Calculated properties

[HSE06 on r2SCAN geometries] cadmium(II) telluride (F-43m, cubic), Sb on Te's site at the coherent twin boundary on (111), rotational twin, charge state -1 (remark: not checked against measurements): dopant segregation energy at the site closest to the fault plane, taken from the side of the polar fault with the lower dopant energy, negative values meaning segregation is favored = 0.013 eV, dopant segregation energy at the most favorable site near the fault, taken from the side of the polar fault with the lower dopant energy, negative values meaning segregation is favored = 0.007 eV
[r2SCAN] In at the Σ11 (332)[1-10] symmetric tilt grain boundary in bcc Mo, substituting for Mo 2.5 Å from the boundary plane, one solute atom per 0.93 nm² (remark: this method missed its lab check): energy of the segregated solute minus that of the solute on a substitutional site in bulk Mo = -0.66 eV
[r2SCAN] Cl on O's site in amorphous Ga-Zn oxide (Ga:Zn = 5:1), charge -1, as a chloride ion, with two electrons trapped near it, with Cl bonded to Ga at 2.20 Å, Zn at 2.36 Å, Zn at 2.78 Å (remark: a learned potential made the glass): highest harmonic vibrational frequency of the defect atoms (host fixed) = 379 cm^-1, Bader charge q_Bader of that Cl = -0.68 e
[LDA on PBEsol geometries] amorphous phase of Pt2Si, generated by melt quenching (remark: even the perfect host changes shape in PBEsol, so it may not keep this structure; a learned potential made the glass): density of states at the Fermi level = 0.34 states/(eV atom), energy above the I4/mmm crystal = 0.192 eV/atom
[ωB97M-V//ωB97X-D3(BJ)] the gas-phase dissociative electron attachment e⁻ + GaH2(OtBu) → GaH2 + OtBu⁻ (remark: not checked against measurements): thermochemical threshold at 0 K = 2.26 eV
[HSE06] SiO2/Si(110) interface, Si dangling bond (backed by three Si, a centre of the Pb family) with added F near the interface, distance from interface 2 into the Si: 0.8 Å (remark: one site in one model): net magnetic moment (spin only) in charge state 0 = 0.00 Bohr magnetons, closest-neighbor bond length of the F atom, to Si, charge state 0 = 1.602 Å, q_IAO(F), charge state 0 = -0.53 e
[RPBE//rev-vdW-DF2] reaction Ta(N(CH3)2)2(NH3)* → Ta(N(CH3)2)2(NH2)* + H* on N-terminated ε-TaN(10-11) (remark: this method puts whole depositions too far uphill): reaction energy at infinite separation of the adsorbed species = -1.49 eV
[B2GP-PLYP-D3(BJ)//ωB97X-D3(BJ)] ionizing collision of an electron with a free SiH2ClBr molecule producing SiHClBr + H⁺ + 2e (remark: not checked against measurements): thermochemical threshold at 0 K = 17.32 eV